Calculated properties

| crystal | symmetry | case | functional | remark | result |
|---|---|---|---|---|---|
| amorphous-phase InGaZnO$_4$ | - | interstitial H (charge 0; as H on metal; nearest metals Zn at 1.7 Å, Zn at 2.7 Å, Zn at 2.8 Å, Ga at 2.9 Å and Zn at 3.0 Å) | LAK on r2SCAN geometries | not checked against measurements; a learned potential made the glass; this form is never the stable one in HSE06 | RMS field spread σ$_B$ of the whole In, Ga and H EPR hyperfine pattern about its center of gravity 18.7 mT; residual In, Ga and H hyperfine-induced ESR width without the dominant nucleus (SD of the full spectrum about its centre) 3.2 mT; spin-density participation ratio normalised to a cell of about 170 atoms 0.032 |
| one Kr atom on free-standing graphene with a six-atom hole (one ring) whose 6 rim atoms each carry one H | - | - | r2SCAN+rVV10 | r2SCAN+rVV10 missed its lab check on the few such cases measured | potential energy at the permeation saddle point relative to infinite gas–sheet separation 2.96 eV; E$_{ad}$ at the equilibrium physisorption distance (negative means bound) -0.170 eV; activation barrier E$_a$ for the physisorbed species to penetrate the sheet 3.13 eV |
| wurtzite CoO(0001) with 5.7 bridging OH per nm² (a model of cobalt's native oxide) | - | reaction C6H6N* + H2O → aniline + OH* at a full inhibitor layer of aniline (bound by aniline + OH* → C6H6N* + H2O; 3.6 per nm²), 1.40 nm² cell | optB88-vdW//r2SCAN+rVV10 | r2SCAN+rVV10 missed its lab check on layers' densities and losses; includes a rearrangement of the surface; this method nearly closes the oxide's gap | surface reaction barrier starting from the adsorbed state 0.22 eV |
| rearranged form of α-cristobalite SiO2(101) with NH2, after replacing 4.9 NH2 per nm² by Cl | - | reaction NH2(surface) + 1/2 Cl2(g) → Cl(surface) + 1/2 N2(g) + H2(g), 1.63 nm² surface cell | r2SCAN+rVV10 | not checked against measurements; the surface is metastable, as it has a lower form | mean energy change of the reaction on going from zero to this coverage -0.24 eV |
| a-Si$_3$N$_4$ with 4.3 NH$_2$/nm² and 4.3 NH/nm² | - | reaction Zr(NMe2)4 → ZrC8H24N4* (in which the surface's N-Si bond parts; Zr(NMe2)4 = tetrakis(dimethylamido)zirconium), surface cell area 1.16 nm², p = 10 Pa | transition-state theory on r2SCAN+rVV10 | this method missed its lab check on sticking probabilities; its edge-sharing tetrahedra may be unusually reactive; one patch of a glass that a learned potential made; the slab has a lower form; with estimated vibrations | log10 of the forward prefactor in s⁻¹ at 250 °C, with the adsorbed state as the initial state 10.5; log10 of the rate constant from the adsorbed state in s⁻¹ at 250 °C -1.9 |
| Al2Ti | Cmmm | interstitial Al, with the a axis shorter than b | r2SCAN | this method missed its lab check on diffusion in compounds | activation energy for migration along [100] 0.05 eV; E$_a$ for diffusion ∥ a, including the formation energy, stoichiometric material at 300 °C 3.91 eV; migration barrier along b 1.93 eV; total diffusion barrier along the b axis including defect formation, at stoichiometry and 300 °C 5.79 eV; E$_m$ along c 0.08 eV; c-axis diffusion activation energy Q, E$_f$ + E$_m$, stoichiometric composition at 300 °C 3.93 eV |
| gaseous ZrO | - | name: zirconium monoxide | binary-encounter-Bethe (BEB) theory on Hartree-Fock orbitals with an ωB97M-V threshold | not checked against measurements; its ionization threshold is unsure; Hartree-Fock's electronic state may differ from DFT's; a ground state's spin is unsure; spin-contaminated | electron-impact ionisation rate coefficient for Maxwellian electrons at kT = 2 eV 1.7e-15 m³/s; electron-impact ionisation rate coefficient for Maxwellian electrons at kT = 3 eV 6.9e-15 m³/s; electron-impact ionisation rate coefficient for Maxwellian electrons at kT = 5 eV 2.5e-14 m³/s; electron-impact ionisation rate coefficient for Maxwellian electrons at kT = 10 eV 8e-14 m³/s |
| silicon (Si) | - | Hf$_{\mathrm{i}}$ center, charge +2, spin 1, about C3v symmetry, nucleus: Si with 4 Si at 2.35 to 2.36 Å, 4.53 Å from the atom with the most spin, mean of 6 alike | HSE06 | the ground state is unsure; the isotropic part lacks core polarization | ²⁹Si principal hyperfine coupling constant (smallest in magnitude) -8.59 MHz; intermediate-magnitude principal value of the ²⁹Si hyperfine tensor -8.63 MHz; largest-magnitude principal component of A(²⁹Si) -9.36 MHz |